Calculated properties

Rh_Ta in Ta(110) (site depth 4.6 Å)
functional: rev-vdW-DF2
z(Rh) − z(top atoms of clean surface): -4.61 Å
off-center displacement of Rh: 0.04 Å
Rh–Ta nearest-neighbour distance: 2.82 Å
atoms-in-molecules (AIM) charge of rhodium: -1.30 e
maximum displacement of the host atoms: 0.07 Å